Calculated properties

## 4H-SiC, complex of antisite carbon on the silicon sublattice and vanadium at the silicon position, 4H polytype, charge 0, C1 symmetry
r2SCAN results
interatomic distance d_C–C from the defect C, averaged over 4 adjacent C atoms (single-k-point calculation, 96-site supercell): 1.667 angstrom
total spin magnetic moment: 1 μB